At the r2SCAN level, Cu$_2$PSe$_3$ (space group Imm2) shows a V/N of 21 Å3/atom. At the Meep, on r2SCAN with the gap of HSE06 level, Gd(CN2)Cl (space group P21/m) shows an ER of the wire-grid polarizer (WGP) at 248 nm of 2.3 dB and a TM transmittance of the wire-grid polarizer at 248 nm of 92 %. At the r2SCAN level, LaYO$_3$ (space group R3c) shows a density of 5.82 g cm⁻³, an energy relative to competing phases of 30 meV/atom and a crystal binding energy relative to isolated atoms of 7.06 eV/atom. According to r2SCAN, Cd$_2$Mn$_3$O$_8$ (space group C2/m) has a bulk modulus K of 161 GPa. According to r2SCAN, the (0 0 1) face of Sc$_2$TiPt$_3$ (space group Immm) has a surface energy σ of 1.3 J/m^2. According to DD-r2SCANH with spin-orbit coupling, In$_2$Sn$_3$S$_7$ (space group P2$_1$/m) has a DD-r2SCANH minimum direct gap minus fundamental gap of 0.04 eV. At the Ziman's formula (on r2SCAN's electron-phonon coupling, with PBEsol's spin-orbit correction) level, Y$_2$Pt (space group Pnma) shows a phonon-limited TCR at 300 K (r2SCAN, including any SOC correction) of 0.347 % per K. At the PBEsol level, Nb$_4$SiTe$_4$ (space group Pbam) shows a heat of formation of -0.6 eV/atom. At the r2SCAN level, Tm$_4$NiHg (space group F$\bar{4}$3m) shows a V/N of 24 Å3/atom. According to r2SCAN+rVV10, RbSrNb2O6 (space group P4/mmm) has a polarised reflectance contrast ΔR at 633 nm of 1 points. At the AMSET without the carriers' screening of phonons (r2SCAN's bands fitted to HSE06's, with spin-orbit coupling) level, ZnAl$_2$GeN$_4$ (space group I$\bar{4}$2m) shows an AMSET electron drift mobility at T = 300 K of 881 cm²/Vs, a peak n-type thermoelectric power factor S²σ at 300 K from AMSET of 5.3 μW/(cm K²), a Seebeck coefficient calculated with AMSET at 300 K and an electron concentration of 10¹⁹ cm⁻³ of -128 μV/K, a maximum n-type thermoelectric figure of merit at 300 K for an assumed κ$_L$ of 0.16, an AMSET electron mobility along the second-best axis at 300 K of 950 cm²/Vs and an inverse electron lifetime due to polar phonons in the impurity-free crystal at 300 K of 5.3 per ps. At the r2SCAN level, Sc3TlC (space group Pm-3m) shows a heat of formation of -0.8 eV/atom. According to r2SCAN+rVV10, La$_5$GaTe$_4$ (space group I4/m) has a density of 6.33 g cm⁻³, an energy relative to competing phases of 5 meV/atom, a crystal binding energy relative to isolated atoms of 5.05 eV/atom and a DOS(E$_F$) of 0.44 per eV per atom. According to HSE06, NdAl3(BO3)4 (space group R32) has a phonon thermal conductivity along a at 300 K from the BTE with HSE06 force constants of 9.53 W/(m K), a κ$_{ph}$,b (300 K, HSE06 BTE) of 9.53 W/(m K), a BTE-predicted c-direction phonon thermal conductivity κ$_{ph}$ at 300 K in HSE06 of 9.01 W/(m K), a thermal-conductivity-weighted median phonon mean free path at 300 K from HSE06 BTE calculations of 21.4 nm, a mean phonon thermal conductivity κ$_{ph}$ at 300 K for isotopically pure material (Boltzmann transport, HSE06) of 9.51 W/(m K) and a fractional four-phonon scattering rate Γ$_4$/Γ$_{tot}$ of heat-carrying phonons at 300 K from the HSE06 Boltzmann transport equation (BTE) of 9.5 %. According to r2SCAN, GdInSe2 (space group R-3m) has a max. atomic moment of 7.00 μ_B, a net magnetization of 0.00 T and a ferromagnetic stabilization energy relative to the lowest competing magnetic order of -3 meV per magnetic atom. According to r2SCAN, for the best-conducting or the mean polarisation, Nd$_2$RhAg (space group P2$_1$/m) (remark: above a zero of ε1 at 1.68 eV that is too damped to count) has a lowest plasmon resonance energy (max-conductivity or avg. polarization) of 11.64 eV. According to r2SCAN, Sr$_9$Pb$_3$N$_2$ (space group P$\bar{3}$m1) has a heat of formation of -0.8 eV/atom. According to HSEsol, sulvanite Cu$_3$NbS$_4$ has a computed bandgap of 2.6 eV. At the r2SCAN+rVV10 level, the (210) surface of Ga4SbAs3 (space group P-43m) shows a surface energy σ of 1.0 J/m^2. At the r2SCAN with the coupling to phonons level, β1-Cu3Al (space group Fm-3m) shows a r2SCAN Sommerfeld coefficient of 3.12 mJ/(mol K²). According to HSE06, SrCaMnO$_4$ (space group I4mm) has a thermal-conductivity-weighted median phonon mean free path at 300 K from HSE06 BTE calculations of 18.9 nm, a fractional four-phonon scattering rate Γ$_4$/Γ$_{tot}$ of heat-carrying phonons at 300 K from the HSE06 Boltzmann transport equation (BTE) of 14.5 % and a fraction of bulk lattice thermal conductivity retained at a grain size of 50 nm at 300 K (HSE06) of 69.1 %. At the r2SCAN, with HSE06's ε∞ level, Gd$_2$ZrO$_5$ (space group C2/c) shows a static dielectric constant ε$_0$ of 29. At the r2SCAN level, the (0 4 1) face of Sc$_2$AlB$_2$ (space group Cmmm) shows an electron work function of 3.8 eV. At the r2SCAN level, InGeSe (space group R-3m) shows a V/N of 28 Å3/atom.